Computed values

r2SCAN+D3(BJ) gives an isolated sheet of ordered Hf0.5Ti0.5S0.5Se1.5 (space group C2/m, no. 12) (2 layers) a valence band maximum below the vacuum level of 5.7 eV.